Calculations on the Bi3La(111) surface (No. 221) (5.8-Å-thick slab) with LDA (VWN) yield a density of states within about 0.2 eV of the Fermi level of 0.908 states/eV per atom.
When VOCl (Pmmn) is measured, the ordered moment is 1.48 μB (orthorhombic, for V, 4 K). With PBE+D3(BJ), we obtain for VOCl (No. 59) a density of states within about 0.2 eV of the Fermi level of 0.752 states/eV per atom, a spin polarisation near the Fermi level of 100 % and a largest spin moment on one atom of 1.877 μB.
Calculations on FeMnTe2 (No. 164) with GGA-PBEsol yield a density of states within about 0.2 eV of the Fermi level of 0.581 states/eV per atom, a mean Fermi velocity of 3.302 10⁵ m/s and a largest spin moment on one atom of 3.415 μB.
With DFT-LDA, we obtain for the (11-20) surface of CuPt-ordered InGaSb2 (R3m) (6.7 Å film) (remark: doubtful) a density of states within about 0.2 eV of the Fermi level of 0.073 states/eV per atom.
Calculations on the B2 CuPd(110) surface (14.7-Å-thick slab) with GGA-PBEsol (remark: doubtful) yield a density of states within about 0.2 eV of the Fermi level of 0.740 states/eV per atom.
Calculations on the OsLiBa2O6(110) surface (No. 225) (11.4-Å-thick slab) with GGA-PBEsol yield a density of states within about 0.2 eV of the Fermi level of 0.510 states/eV per atom.
Calculations on the ZrTiCN(110) surface (No. 123) (6.7-Å-thick slab) with GGA-PBEsol yield a density of states within about 0.2 eV of the Fermi level of 0.299 states/eV per atom.
Calculations on the (110) surface of beta-Sn (I41/amd) (6.2 Å film) with GGA-PBEsol yield a density of states within about 0.2 eV of the Fermi level of 0.944 states/eV per atom.
Calculations on the (11-20) surface of Zr3NbC4 (R-3m) (6.6 Å film) with r²SCAN yield a density of states within about 0.2 eV of the Fermi level of 0.336 states/eV per atom.
With PBE+D3(BJ), we obtain for ZrTiSnSe6 (Cm) a density of states within about 0.2 eV of the Fermi level of 0.218 states/eV per atom.
Calculations on a two-dimensional structure of PtTe (No. 166) (1-layer-thick film) with r²SCAN yield a density of states within about 0.2 eV of the Fermi level of 0.549 states/eV per atom.
With GGA-PBEsol, we obtain for the (100) surface of CoNiGeSi (P21) (13.5 Å film) a density of states within about 0.2 eV of the Fermi level of 0.431 states/eV per atom.